With optB88-vdW, we obtain for RhAg (Pm-3m) a net magnetization of 0.5 μ_B/atom.

With HSE, we obtain for LaIrCuZn (R3m) (lattice parameters set to SrIrCuZn values) (remark: without LO-TO splitting) an ω<sub>max</sub>(Γ) of 217 cm^-1.

With PBEsol+D3(BJ), we obtain for Na2HgTe2 (I4/mmm) (remark: without LO-TO splitting) an ω<sub>max</sub>(Γ) of 213 cm^-1.

Calculations on Mo<sub>2</sub>RhCu (P4/mmm) with GGA-PBEsol yield a DOS near E<sub>F</sub> (about ±0.2 eV) of 1.007 states/eV per atom, an avg. Fermi velocity v<sub>F</sub> of 3.674 10⁵ m/s, a VRH shear modulus G of 94.36 GPa, an E<sub>Hill</sub> of 252.4 GPa, an elastic stiffness constant C<sub>11</sub> of 322.5 GPa and an elastic stiffness constant C<sub>12</sub> of 247.4 GPa.